PBEsol run on CaPb3 (Pm-3m) (remark: doubtful: the cell and its end members may not have kept one structure) finished: energy of mixing from Ca and Pb in the Fm-3m structure = -355.4 meV/atom